Formula  Symmetry  System  Functional  Remark  Ionization potential [eV]  lab value
trigonal ordered Sn₀.₂₅Si₀.₇₅C  P3m1, trigonal  (112̄0)-oriented surface, slab thickness = 6.4 Å  PBE  -  5.2  -
hexagonal ordered Si₀.₅Ge₀.₅  P6̄m2, hexagonal  (112̄0)-oriented surface, 9.8 Å slab, dangling bonds saturated with H  PBEsol0  -  5.3  -
Bi₃SbSe₆  -  2D sheet  HSE06  doubtful  6.1  -
InSb  -  (110) surface slab, thickness of about 9 Å, with substitution of the outermost Sb by As  LDA  -  4.9  -
Ga₈TeSe₃S₄  -  2D sheet  r2SCAN  doubtful  6.1  -
α-SnO  P4/nmm, tetragonal  2D sheet, 2L  r2SCAN+D3(BJ)  -  4.7  SnO (P4/nmm): ionisation energy 4.65 eV (film, p-type, measured in air, photoelectron spectroscopy in air)
ZrSnS4  P2/m  sheet, 1 layer  LDA  -  6.7  -
trigonal Al₂GaNP₂  P3m1, trigonal  (112̄0)-oriented surface, slab thickness = 3.6 Å  HSE03  -  6.0  -
tetragonal BaSrZrTiO₆  I4̄, tetragonal  (100)-oriented surface, slab thickness = 8.6 Å  PBEsol  -  6.0  -
monoclinic AlPO₄  P2₁, monoclinic  (001)-oriented surface, slab thickness = 13.4 Å  LDA  -  8.1  -
monoclinic AgCrP₂Se₆  C2, monoclinic  2D sheet, 1 monolayer  PBE  -  5.3  -
orthorhombic RbAuO₂  Cmcm, orthorhombic  (100)-oriented surface, slab thickness = 11.8 Å  PBEsol  -  3.7  -
rhombohedral InAlO₃  R3m, rhombohedral  (112̄0)-oriented surface, slab thickness = 8.2 Å  PBE  -  6.4  -
AlN  -  (112̄0)-oriented surface, slab thickness = 7.8 Å  PBE0@PBE  -  6.9  AlN (P63mc): ionisation energy 9.5 eV (air-exposed epitaxial film, unchanged after sputter and anneal, synchrotron ARUPS)
orthorhombic ordered Hf₀.₅Zr₀.₅O₂  Pmmn, orthorhombic  (100)-oriented surface, slab thickness = 7.1 Å  PBEsol  -  5.8  -
CdZnSe2  P3m1  (11-20) surface, 6.3 Å film  LDA  -  5.9  -
ordered W₀.₅Mo₀.₅S₂  -  2D sheet, +2% in-plane biaxial strain  PBEsol+U  -  5.7  -
Janus PtSSe  P3m1  sheet, 1 layer  optB88-vdW  doubtful  6.5  -
monoclinic Al₂InGa₂P₃As₂  Cm, monoclinic  (010)-oriented surface, slab thickness = 8.0 Å  HSE06@PBE  -  5.8  -
rhombohedral Zn₂AsBr  R3m, rhombohedral  (112̄0)-oriented surface, slab thickness = 8.1 Å  r2SCAN+rVV10  -  5.5  -
ScInN2  P3m1  (11-20) surface, 5.3 Å film  PBE  -  4.4  -
Hg3S2Se  Cm  (010) surface, 12.6 Å film  HSE06  -  5.9  -
trigonal GaAl₂P₃  P3m1, trigonal  (112̄0)-oriented surface, slab thickness = 5.8 Å  PBE0@PBE  -  6.4  -
zinc-blende MgSe  F4̄3m, cubic  (110)-oriented surface, slab thickness = 6.3 Å  HSE06@PBE  -  6.5  -